DFT results

Q: What does PBEsol give for Mg2Pd (#225)?
A: The elastic tensor component C44 is 16.60 GPa, the Poisson's ratio from the Hill-averaged bulk and shear moduli is 0.352, the vL (polycrystal) is 4.593 km s⁻¹, the speed of sound (shear waves, polycrystal) is 2.197 km s⁻¹ and the elastic Debye temperature θD is 269.5 K.

Q: What does SevenNet-0 (machine-learned potential) give for MgTi2C (R3m)?
A: The elastic tensor component C44 is 23.67 GPa and the Poisson's ratio from the Hill-averaged bulk and shear moduli is 0.305.

Task: estimate the PET-OMat-S (machine-learned potential) result for InGa2BSb4 (#160).
Answer: elastic tensor component C44 20.97 GPa, Poisson's ratio from the Hill-averaged bulk and shear moduli 0.289, HV (empirical estimate) 3.610 GPa, vL (polycrystal) 3.836 km s⁻¹, speed of sound (shear waves, polycrystal) 2.090 km s⁻¹ and elastic Debye temperature θD 227.2 K

Q: What does PET-MAD-S 1.6 (machine-learned potential) give for CdHg3Zn3Se7 (R3m)?
A: The elastic tensor component C44 is 16.44 GPa, the Poisson's ratio from the Hill-averaged bulk and shear moduli is 0.340, the vL (polycrystal) is 3.412 km s⁻¹, the speed of sound (shear waves, polycrystal) is 1.679 km s⁻¹ and the elastic Debye temperature θD is 188.3 K.

Task: estimate the SevenNet-0 (machine-learned potential) result for Ge5Si8C (R3m).
Answer: elastic tensor component C44 36.03 GPa, Poisson's ratio from the Hill-averaged bulk and shear moduli 0.310, HV (empirical estimate) 4.987 GPa, vL (polycrystal) 5.803 km s⁻¹, speed of sound (shear waves, polycrystal) 3.044 km s⁻¹ and elastic Debye temperature θD 373.7 K

Task: estimate the MACE-MPA-0 (machine-learned potential) result for YRh2Al2 (I4/mmm).
Answer: elastic tensor component C44 27.52 GPa, Poisson's ratio from the Hill-averaged bulk and shear moduli 0.398, vL (polycrystal) 4.767 km s⁻¹, speed of sound (shear waves, polycrystal) 1.963 km s⁻¹ and elastic Debye temperature θD 252.0 K

Task: estimate the PET-OMat-S (machine-learned potential) result for Co2AgSn4 (R-3m).
Answer: elastic tensor component C44 34.06 GPa, Poisson's ratio from the Hill-averaged bulk and shear moduli 0.322, vL (polycrystal) 3.881 km s⁻¹, speed of sound (shear waves, polycrystal) 1.990 km s⁻¹ and elastic Debye temperature θD 243.7 K

Q: What does PBEsol give for Nb2AuAl3 (R-3m)?
A: The elastic tensor component C44 is 109.4 GPa, the Poisson's ratio from the Hill-averaged bulk and shear moduli is 0.226, the vL (polycrystal) is 6.215 km s⁻¹, the speed of sound (shear waves, polycrystal) is 3.699 km s⁻¹ and the elastic Debye temperature θD is 485.6 K.

Q: What does PET-MAD-S 1.6 (machine-learned potential) give for GeSnSTe (#123)?
A: The elastic tensor component C44 is 18.05 GPa, the Poisson's ratio from the Hill-averaged bulk and shear moduli is 0.259, the vL (polycrystal) is 4.077 km s⁻¹, the speed of sound (shear waves, polycrystal) is 2.325 km s⁻¹ and the elastic Debye temperature θD is 258.0 K.

Q: What does EAM (force field) give for Fe3PdNi12 (#123)?
A: The elastic tensor component C44 is 109.6 GPa, the Poisson's ratio from the Hill-averaged bulk and shear moduli is 0.314, the vL (polycrystal) is 5.273 km s⁻¹, the speed of sound (shear waves, polycrystal) is 2.747 km s⁻¹ and the elastic Debye temperature θD is 407.5 K.

Task: estimate the PET-OMat-S (machine-learned potential) result for HfPt8 (#139).
Answer: elastic tensor component C44 102.7 GPa, Poisson's ratio from the Hill-averaged bulk and shear moduli 0.349, vL (polycrystal) 4.052 km s⁻¹, speed of sound (shear waves, polycrystal) 1.949 km s⁻¹ and elastic Debye temperature θD 259.2 K

Q: What does MACE-MPA-0 (machine-learned potential) give for Pd9Ni2S (#123)?
A: The elastic tensor component C44 is 50.14 GPa, the Poisson's ratio from the Hill-averaged bulk and shear moduli is 0.373, the vL (polycrystal) is 4.347 km s⁻¹, the speed of sound (shear waves, polycrystal) is 1.959 km s⁻¹ and the elastic Debye temperature θD is 269.1 K.

Task: estimate the PET-OMat-S (machine-learned potential) result for P2-NaCoO2 (P63/mmc).
Answer: elastic tensor component C44 54.77 GPa, Poisson's ratio from the Hill-averaged bulk and shear moduli 0.252, vL (polycrystal) 7.024 km s⁻¹, speed of sound (shear waves, polycrystal) 4.043 km s⁻¹ and elastic Debye temperature θD 627.8 K

Task: estimate the PET-MAD-S 1.6 (machine-learned potential) result for RbK2Cu3Bi2 (R-3m).
Answer: elastic tensor component C44 16.14 GPa, Poisson's ratio from the Hill-averaged bulk and shear moduli 0.271, vL (polycrystal) 2.581 km s⁻¹, speed of sound (shear waves, polycrystal) 1.446 km s⁻¹ and elastic Debye temperature θD 154.0 K

Q: What does PET-OMAD-S (machine-learned potential) give for Rb4BeAsP (R3m)?
A: The elastic tensor component C44 is 4.14 GPa, the Poisson's ratio from the Hill-averaged bulk and shear moduli is 0.311, the vL (polycrystal) is 2.868 km s⁻¹, the speed of sound (shear waves, polycrystal) is 1.502 km s⁻¹ and the elastic Debye temperature θD is 151.2 K.

Task: estimate the MACE-MPA-0 (machine-learned potential) result for MgZrIrRh (#111).
Answer: elastic tensor component C44 73.23 GPa, Poisson's ratio from the Hill-averaged bulk and shear moduli 0.342, vL (polycrystal) 4.637 km s⁻¹, speed of sound (shear waves, polycrystal) 2.274 km s⁻¹ and elastic Debye temperature θD 298.6 K